{"compound": "SrTiO3 with an amorphous structure", "system": "reaction Sr-O + H2 → Sr-H + H-O of one molecule with one Sr-O bond, for cleavage of one typical Sr–O bond of length 2.36 Å, Sr center bound to 8 O, departing O bound to 1 Ti and 3 Sr, angles at O of 102°, 110° and 118° to the bond", "method": "transition-state theory on r2SCAN+rVV10", "remark": "not checked against measurements; a learned potential made the glass; other bonds change too; reducing the cations instead may be far more favourable; includes the molecule's move from another atom, where it may react more easily; the attacked bond doesn't fully break; no tunnelling or back reaction", "log10 of the frequency factor in s⁻¹ at 25 °C, zero-point term included": 11.6, "log10 of the frequency factor in s⁻¹ at 400 °C, zero-point term included": 11.8, "log10 of the frequency factor in s⁻¹ at 900 °C, zero-point term included": 11.8}
{"compound": "SiOCN glass (H atomic fraction 11%, model stoichiometry Si40O40N18C10H14)", "system": "reaction Si-O + HCl → Si-Cl + H-O of one molecule with one Si-O bond, at a representative 1.66 Å Si–O bond, attacked Si coordinated by 2 O, 1 N and 1 C, leaving O by 2 Si, Si–O–Si angle 120°", "method": "transition-state theory on r2SCAN+rVV10", "remark": "not checked against measurements; the glass is a bond-switching model; the highest of 2 saddles; rough, as the saddle's unstable mode wasn't resolved; no tunnelling or back reaction", "log10 of the frequency factor in s⁻¹ at 900 °C, zero-point term included": 12.2}